DFT results

Task: estimate the rev-vdW-DF2 result for the reaction Ru(cyclo[CH2CHCHCHCHCH])(PhEt)* → Ru(PhEt)* + cyclo[CH2CHCHCHCHCH]* on Ru(10-15) (PhEt: ethylbenzene) (remark: this method puts whole depositions too far uphill).
Answer: ΔE_rxn (species adsorbed separately) -0.79 eV

Task: estimate the DFT-PBEsol result for Sc-doped wurtzite GaN with Sc on 41.7% of cation sites ((0001)-oriented film at +1% biaxial strain, single Ga28Sc20N48 special quasirandom structure) (remark: not checked against measurements).
Answer: longitudinal bulk acoustic wave velocity along the c axis, open circuit 6.52 km/s

Task: estimate the DFT-r2SCAN result for an O atom (bonded to 1 Ga and 2 Zn; to 1 Ga and 3 Zn without the defect; 3.48 Å from the defect) at interstitial H (charge -1; as a hydroxyl; nearest metals Ga at 2.3 Å, Zn at 2.3 Å, Zn at 2.4 Å, Zn at 2.6 Å and Zn at 2.7 Å) in amorphous Ga-Zn oxide (Ga:Zn = 1:2) (remark: such values missed their lab check; a learned potential made the glass; metals trap two of the electrons, and in HSE06 such forms are almost never as stable as charge +1; includes a lasting rearrangement of the glass).
Answer: ¹⁷O quadrupolar coupling constant C_Q 4.93 MHz and quadrupole asymmetry parameter η 0.65

Task: estimate the ωB97M-V//r²SCAN+rVV10 result for the reaction Si3H8(g) + H* → Si2H5* + SiH4(g) (exchange with a surface group; the molecule's Si atom gives one of its own H atoms to the leaving group, and takes the surface's) at a surface Ge atom next to Ge on hydrogen-covered silicon (001) 2×1 surface (2.36 nm² slab cell) (remark: not checked against measurements).
Answer: barrier height referenced to the adsorbed state 1.89 eV, energy of the transition state above the separated reactants 1.28 eV, reverse activation energy from the adsorbed products 2.18 eV and max(E_j − E_i) over all states i and later states j of the reaction path, including the desorbed state 1.89 eV

Q: What does ωB97X-D3(BJ) give for gaseous Hf(CH2tBu)Cl3 (name: trichloro(neopentyl)hafnium)?
A: The ZPE correction is 4.152 eV.

Q: What does DD-RSH-CAM give for an interstitial nitrogen atom in cubic Y2O3 (Ia-3) (remark: a lower state may be missing; the host's gap may be too wide; this method missed its lab check)?
A: The (3+/2+) level relative to the valence band maximum is 1.71 eV, the (3+/2+) level's depth below the conduction band minimum is 5.38 eV, the (0/1-) level relative to the valence band maximum is 4.21 eV and the (0/1-) level's depth below the conduction band minimum is 2.87 eV.

Q: What does scalar-relativistic r²SCAN give for the isolated neutral Cl–K diatomic system (lowest state found, head-on (180° c.m. scattering), c.m. energies) (remark: not checked against measurements)?
A: The internuclear separation at closest approach for E = 1 eV is 1.843 Å, the internuclear separation at closest approach for E = 3 eV is 1.759 Å, the internuclear separation at closest approach for E = 10 eV is 1.566 Å, the internuclear separation at closest approach for E = 30 eV is 1.277 Å, the internuclear separation at closest approach for E = 100 eV is 0.967 Å and the internuclear separation at closest approach for E = 300 eV is 0.709 Å.

Q: What does r²SCAN + SOC + Boltzmann transport with a constant mean free path give for Hf2Ni2Sn (P4/mbm) (DFT-r2SCAN optimised crystal structure) (remark: the same calculation in r2SCAN missed its lab check; so anisotropic that a polycrystal's value can lie far from the mean)?
A: The ordinary R_H at 295 K (H ∥ a, low-field limit, negative if electron-like) is 0.186 ×10⁻¹⁰ m³/C, the ordinary weak-field Hall coefficient at 295 K with the field along the c axis (negative for electron-like carriers) is 10.6 ×10⁻¹⁰ m³/C and the direction-averaged ordinary low-field Hall coefficient R_H at 295 K (negative for electrons) is 3.67 ×10⁻¹⁰ m³/C.